Computed values

* AlH₂I* → AlH₂* + I* on the Al-terminated D0₂₃ ZrAl₃(110) surface: harmonic transition-state theory on rev-vdW-DF2 (remark: this method missed its lab check on barriers) decadic logarithm of the forward rate coefficient in s⁻¹ at 200 °C 11.4, decadic logarithm of the forward rate coefficient in s⁻¹ at 300 °C 11.7, decadic logarithm of the forward rate coefficient in s⁻¹ at 400 °C 11.8, log10 of the backward rate constant in site⁻¹ s⁻¹ at 300 °C and unit coverages 11.2, reactive sticking coefficient at 300 °C (log10) 0.0
* an O vacancy near the interface of Al2SiO5 on GaN(0001), 4.8 Å into the amorphous Al2SiO5 from interface 2, the N face, (000-1), of GaN against Al2SiO5, at a site bonded to 3 Al: HSE06 hybrid DFT (remark: one site in one model; a metastable level; not converged with the cell's size; this method missed its lab check; includes rebonding) ε_vert(0→+1) − E_VBM(GaN) 0.73 eV, relaxation energy after the vertical transition from charge 0 to +1 2.25 eV, mass-weighted structural difference between the equilibrium geometries in charge states +1 and 0 14.8 amu^½ Å
* palladium adatom on ruthenium (0001): transition-state theory on r2SCAN+rVV10 (remark: this method missed its lab check on barriers; the program warned about an electronic state) surface-diffusion hop rate per path, lowest-barrier direction, 25 °C 3.2e+09 s⁻¹, surface-diffusion hop rate per path, lowest-barrier direction, 100 °C 1.1e+10 s⁻¹, surface-diffusion hop rate per path, lowest-barrier direction, 250 °C 4.9e+10 s⁻¹
* beta-gallia, Li–vacancy complex (Li(Ga)–V(O)), charge -1, spin 1/2, on the O site with 3 Ga at a mean 1.91 Å and the Ga site with 6 O at a mean 2.00 Å, about C1 symmetry, nucleus: O with 3 Ga at 1.84 to 1.95 Å, 3.53 Å from the atom with the most spin: HSE06 hybrid DFT (remark: this charge is never the stable one) l = 1 component of the spin population in the atom's PAW sphere 0.010 electrons
* isolated Sb adatom on the 4H SiC(0001) surface in which each top Si atom carries a single H: r2SCAN+rVV10 (remark: not checked against measurements; it has partly or wholly broken a bond of the surface) ΔE_ads from the free atom (negative = exothermic) -1.127 eV
* H/Ge(001)-(2×1), H-covered everywhere but the reaction site, reaction SnCl2(g) → SnCl2* (addition to dangling bonds; the Sn atom bridges the two sites) at the two atoms of one dimer (bare Ge and bare Ge), 2.56 nm² cell: transition-state theory on rev-vdW-DF2//r2SCAN+rVV10 (remark: r2SCAN+rVV10 missed its lab check on barriers; a barrierless path may exist; a lower path may exist) log10 of the rate constant in s⁻¹ from the adsorbed state at 300 °C 5.9, log10 of the rate constant in s⁻¹ from the adsorbed state at 400 °C 7.0, log10 of the rate constant in s⁻¹ from the adsorbed state at 500 °C 7.7
* saddle point for the gas-phase SiF₄ + SiCl₄ → SiClF₃ + SiCl₃F ligand-exchange reaction, singlet path: ωB97X-D3(BJ) interatomic distance R(Si-F) of the incipient bond 1.82 Å, Mayer bond order of the forming Si-F bond 0.66
* thermal ALD of Ni on Ni(111) from Ni(CH2CHCH2)Cp, then NH3, doses: 10 Pa for 2 s then 100 Pa for 10 s, with 5 s purges: a mean-field microkinetic model on r2SCAN+rVV10//rev-vdW-DF2 (worse than guessing on published processes) (remark: this model missed its lab check; the model has no sink for the precursor's carbon, so any that stays limits growth; saturation is unsure, as dense layers rebuild the surface; self-limited growth) net growth per cycle (GPC) of Ni at 400 °C 2.2 atoms/nm²